{"compound": "Hf2Ge", "space_group": "I4/mcm", "system": "-3% uniaxial strain along [110]", "method": "HSE06 hybrid DFT", "ΔE vs. the undeformed cell [meV atom⁻¹]": 11.41, "σ (uniaxial, tension positive) [GPa]": -6.408}
{"compound": "C4N5Se3", "space_group": "P-1", "system": "+2% biaxial strain in the (001) plane, other dimensions held", "method": "rVV10", "ΔE vs. the undeformed cell [meV atom⁻¹]": 2.081, "mean in-plane normal stress in the tension-positive convention [GPa]": 0.984}